Within ωB97M-V/SMD//B3LYP-D4 with 12 explicit outer waters, [Ni(C2H8N2)3]2+ in water (octahedral, triplet, ligand bound by 6 amine N; ligand, in any protonation state: ethylenediamine) is found to have a total intrinsic atomic orbital charge on the outer waters of 0.12 e.
[Sn(C2H4NO2)(OH)5]2- (solvent: water) (octahedral, singlet, ligand bound by 1 amine N; ligand, in any protonation state: glycinate) was studied in ωB97M-V/SMD//B3LYP-D4 with 12 explicit outer waters, where its total intrinsic atomic orbital charge on the outer waters equals -0.85 e.
[Hf(C3H2O4)(OH)(H2O)5]⁺ dissolved in water (square antiprismatic, singlet, ligand bound by 2 carboxyl O; ligand, in any protonation state: malonate) was studied in ωB97M-V/SMD//B3LYP-D4 with 12 explicit outer waters, where its total intrinsic atomic orbital charge on the outer waters equals 0.37 e.
Within ωB97M-V/SMD//B3LYP-D4 with 12 explicit outer waters, [Ge(C6H4NO2)(OH)5]2- (solvent: water) (octahedral, singlet, ligand bound by 1 carboxyl O; ligand, in any protonation state: picolinate) is found to have a total intrinsic atomic orbital charge on the outer waters of -0.74 e.